First-principles data

crystal	space group	case	method	HSE06 driving force for photocatalytic H₂ evolution at pH 7 [eV]	depth of the valence band edge below the water oxidation level at pH 7 with the HSE06 hybrid functional [eV]	HSE06 limiting driving force for water splitting at pH 7 on the most stable surface [eV]
LiCuSiS3	P42/mnm	(101) surface	band alignment (HSE06, as a correction to r²SCAN+rVV10)	1.16	0.79	0.79